DFT results

At the N12-SX level, the (110) surface of NaO [Cmce] (6.4 Å film) shows an electron affinity of 1.08 eV.
At the vdW-DF2 level, the neutral Sc vacancy in Sc2IrAl [P4/mmm, #123] (32-atom simulation cell) shows a density of states within about 0.4 eV of the Fermi level of 0.532 states/eV per atom.
At the HSE12s level, the (100) surface of K2NaNbO4 [I-4, #82] (14.3-Å-thick slab) shows an electron affinity of 1.92 eV.
At the TPSSh level, Ti2HgBr4 [C2/m, #12] (remark: doubtful) shows a calculated widest gap near the Fermi level of 0.702 eV and a calculated gap between filled and empty levels of 0.702 eV.
According to rVV10, a sheet of MnCo2Se6 [C2/m] (2 layers) has a magnetic moment of 0.31 μB per atom.
In experiments on TiAg (P4/nmm), a = 4.11 Å (tP4). According to DFT-r2SCAN, B11 TiAg has a lattice constant a of 2.900 Å and a lattice constant c of 8.150 Å.
According to PBEsol+SOC, the neutral Ga vacancy (site 2 of 2) in BaGa2SiSe6 [P1, #1] (30-atom simulation cell) has a net spin moment of the cell of 0.990 μB, a largest spin moment on one atom of 0.294 μB and a largest orbital moment on one atom, in size of 0.016 μB.
According to r²SCAN-L, Pd2Ge3 [Pnma, #62] has a density of states within about 0.4 eV of the Fermi level of 0.258 states/eV per atom.
At the DFT-r2SCAN level, CaSn2Te3 [P-3m1] shows a volume of 32.8 Å³ per atom.
According to vdW-DF, the neutral Pd vacancy (site 2 of 3) in La2Pd4Zn3In [P-4m2, #115] (30-atom supercell, referenced to the pure elements) (remark: doubtful: it includes the strain energy of another functional's geometry) has a formation energy of 0.73 eV.
At the DFT (LDA) level, the (110) surface of Y2CuGa [Fm-3m, #225] (12.3-Å-thick slab) shows a work function of 3.71 eV.
At the DFT-HSE06 level, P incorporated on the S sublattice in Ag2In2STe3 [C2, #5] (1 in every 4 substituted) (remark: doubtful: it includes the strain energy of another functional's geometry) shows a substitution energy of 1.80 eV.
According to DFT (LDA), a (010)-oriented film of Ru2PtGa3 (roughly 13 Å in thickness, a {110} face of the cubic parent, outermost ruthenium substituted with iron) has a calculated band gap of 0.00 eV.
According to SCAN, hexagonal PdTe has a density of states within about 0.4 eV of the Fermi level of 0.492 states/eV per atom.
At the OFR2 level, Cr incorporated on the Ni sublattice in CsCl-type NiAl (25% Cr-doped) (remark: doubtful: the average over energy may be far from the value at the Fermi level itself, and can even change the other way) shows a density of states within about 0.4 eV of the Fermi level of 0.624 states/eV per atom.
According to rVV10+SOC, a sheet of UO2F2 [R-3m] (3 layers) has an ionization energy of 8.89 eV.
At the DFT-r2SCAN level, Zn2PBr [P-4m2, #115] shows a lattice constant a of 4.053 Å and a lattice constant c of 5.656 Å.
At the r²SCAN+SOC level, the neutral Hf vacancy in Hf2AgZn2 [P4/mbm, #127] (30-atom simulation cell) shows a density of states within about 0.4 eV of the Fermi level of 0.644 states/eV per atom.
According to DFT-HSE06, Tl2TiCl2Br4 [C2/m, #12] has a volume of 31.1 Å³ per atom.
According to DFT-PBEsol, TaFeGe [P-62m, #189] has a calculated band gap of 0.00 eV.
According to DFT-r2SCAN, Au substituting for Pd (site 1 of 3) in Ca6Pd5 [C2/m] (1 in 15) has a density of states within about 0.4 eV of the Fermi level of 0.366 states/eV per atom.
According to r²SCAN+SOC, the (110) surface of Heusler ScPd2Sn [Fm-3m] (6.9 Å film) has a surface energy of 1.20 J/m².
According to rVV10, an isolated sheet of BiAs3S6 [P21/m, #11] (number of layers: 2) has a cleavage energy of 0.57 J/m².
According to DFT-HSE06, the (010) surface of Y2ZnSn [P21/m] (8.4 Å film) has a density of states within about 0.2 eV of the Fermi level of 0.696 states/eV per atom.